Computed values

compound & space group & method & remark & energy of mixing from PbS and MgS in the Fm-3m structure [meV/atom] \\
\hline
MgPbS2 & #123 & PW91 & doubtful: it includes the strain energy of another functional's geometry & 179.5 \\